- CrB3 in R-3m: r2SCAN average volume per atom 8 A^3/atom
- tetragonal V2Ag3Zn in P4/mmm, No. 123: PET-OMAD-S (machine-learned potential) (remark: not the ground state) stiffness matrix element C44 74.81 GPa, ν_VRH 0.386, isotropic aggregate VP 4.540 km/s, transverse sound velocity vt of the polycrystalline aggregate 1.955 km/s, Debye temperature from elastic constants 267.6 K
- hexagonal WFe5 in P-62m, No. 189, on the lattice of WNi5: PBEsol DOS within ~0.2 eV of EF 1.068 states/eV per atom, spin polarization near the Fermi level -4.12 %, largest local magnetic moment (spin contribution) 0.921 μB
- ilmenite-type NaMnCl3, +3% biaxial strain in the (11-20) plane, other dimensions held: r2SCAN theoretical band gap 3.5 eV